Calculations on MgS$_2$ (space group R$\bar{3}$m, rhombohedral) with r²SCAN yield a computed bandgap energy of 1.36 eV. Calculations on Cu$_3$Co$_4$Ge$_2$ (space group P$\bar{3}$m1, trigonal) with PBEsol+SOC yield a computed bandgap energy of 0.00 eV.